DFT results

Al<sub>2</sub>Cd<sub>2</sub>Te<sub>5</sub> (P-3m1); MACE-MPA-0+D3(BJ) (machine-learned potential); compression modulus: 31 GPa
AgLaCaSSe<sub>2</sub> (Cmcm); PBEsol; compression modulus: 53 GPa
BaGeAs2O8 (C2/m); r2SCAN; compression modulus: 69 GPa
Pt<sub>9</sub>Fe<sub>2</sub>Mn (P4/mmm); PBEsol (remark: not the ground state); compression modulus: 254 GPa
Zn<sub>2</sub>Cd<sub>5</sub>STe<sub>6</sub> (Cm); PET-OMat-S+D3(BJ) (machine-learned potential); compression modulus: 44 GPa
ordered Ga<sub>2</sub>S<sub>0.5</sub>Te<sub>2.5</sub> (C2/m); MACE-MPA-0 (machine-learned potential); compression modulus: 27 GPa
YInSe3 (R3m); PET-OMAD-S+D3(BJ) (machine-learned potential); compression modulus: 46 GPa
CuAlCo<sub>2</sub> (P4mm); PET-OMat-S (machine-learned potential); compression modulus: 156 GPa
NbTiS (P4/nmm); GFN1-xTB (tight binding) (remark: doubtful: it relaxed to a cell whose proportions differ from the given one's by over 8%); compression modulus: 105 GPa
InAl<sub>2</sub>Fe<sub>9</sub> (P-3m1); MACE-MPA-0 (machine-learned potential); compression modulus: 140 GPa
WMnP<sub>2</sub> (P6<sub>3</sub>/mmc); PBEsol; compression modulus: 210 GPa
SrCdO2 (P4/mmm); vdW-DF2; compression modulus: 90 GPa
HfTiBr6 (Fm-3m); r2SCAN (remark: not the ground state); compression modulus: 34 GPa
Sn<sub>4</sub>MgTe<sub>5</sub> (I4/m); r2SCAN; compression modulus: 44 GPa
Cs2BaZn2S4 (C2/m); PBEsol; compression modulus: 21 GPa
ordered Cd<sub>0.25</sub>Zn<sub>0.75</sub>O (P-4m2); PBEsol; compression modulus: 134 GPa